Computed values

When a (001)-oriented ferroelectric BaTiO3 film (P4mm) sandwiched between short-circuited ruthenium-terminated RuAl(001) electrodes (16 cation planes thick, ending in TiO2 below and BaO above, CsCl-type RuAl strained to fit the film, abrupt single-domain model, polarized away from the top interface, planes counted from the interface that the polarization points away from) is calculated with r2SCAN+rVV10 (remark: not checked against measurements; the electrode is strained by up to 5.9%), the out-of-plane polar cation-anion offset in cation plane 7 is 0.12 Å, the out-of-plane polar cation-anion offset in cation plane 8 is 0.14 Å, the out-of-plane polar cation-anion offset in cation plane 9 is 0.12 Å, the out-of-plane polar cation-anion offset in cation plane 10 is 0.13 Å, the out-of-plane polar cation-anion offset in cation plane 11 is 0.12 Å and the out-of-plane polar cation-anion offset in cation plane 12 is 0.13 Å.
We ran r2SCAN+rVV10 on Nb_W–H_ad complex in free-standing monolayer 2H-WSe2 (remark: the same atoms are lower as another defect; a lower bound, as the guest's own compounds aren't counted; not checked against measurements) and found that its formation energy when neutral (W-rich, with Nb from bcc Nb and H from H2 gas) is -0.41 eV and its formation energy when neutral (Se-rich, with Nb from bcc Nb and H from H2 gas) is -2.03 eV.
We ran PBEsol on rescaled r2SCAN geometries on the Al-H pair (Al on Ru's site and interstitial H) in Ru (space group P63/mmc) (96-site supercell) (remark: not checked against measurements; only an order of magnitude, with no vibrational entropy) and found that its log10 of the equilibrium pairing constant (the pairs' concentration over the product of the lone atoms', all per host atom, in dilute solution at 100 °C) is 1.7 and its log10 of the equilibrium pairing constant (the pairs' concentration over the product of the lone atoms', all per host atom, in dilute solution at 400 °C) is 1.4.
We ran r2SCAN molecular dynamics on one impact of a neutral 35 eV Ar atom on bare monoclinic HfO2(-111) (incident along the normal, on a line that passes 0.80 Å from O 1.2 Å below the top and 1.59 Å from Hf 1.2 Å below the top, slab at 0 K, depths below the host's highest atom, negative above it) (remark: one trajectory, not a mean) and found that its distance from the projectile to its nearest atom (at 1 fs) is 3.72 Å, its distance from the projectile to its nearest atom (at 6 fs) is 3.23 Å, its distance from the projectile to its nearest atom (at 11 fs) is 2.81 Å, its distance from the projectile to its nearest atom (at 16 fs) is 2.29 Å, its distance from the projectile to its nearest atom (at 21.3 fs) is 1.77 Å and its distance from the projectile to its nearest atom (at 29.2 fs) is 1.74 Å.
We ran transition-state theory on rev-vdW-DF2//r2SCAN+rVV10 on the reaction MoO2Cl2 → MoO2Cl* + Cl* on pristine Si–Co–Si trilayer-terminated CoSi2(111) (1.10 nm² cell, gas at 10 Pa) (remark: this method missed its lab check on sticking probabilities; a higher saddle may lie on the way; other bonds change too) and found that its log10 of the reverse rate constant in s⁻¹ (250 °C) is 12.2.
When gaseous PH2(OSiMe3)⁺ (doublet, cation of: (trimethylsiloxy)phosphine) is calculated with ωB97X-D3(BJ), the zero-point energy is 3.658 eV.
When the reaction Hf(NMe2)4 → Hf(NMe2)3* + NMe2* (dissociative adsorption) on pristine anatase TiO2(101) (1.16 nm² cell) is calculated with r2SCAN+rVV10 (remark: crowded by its periodic images), the zero-point correction to the activation barrier (from the adsorbed state) is -0.01 eV and the zero-point correction to the transition-state energy (relative to the separated reactants) is 0.03 eV.
When an In atom (bonded to 6 O at 2.08 to 2.39 Å) in a-InGaZnO (In:Ga:Zn = 10:1:1) (defect-free, quenched sample 4) is calculated with r2SCAN with semicore states (remark: such values missed their lab check, which had only other elements; a learned potential made the glass), the quadrupole coupling C_Q of ¹¹⁵In is 302 MHz.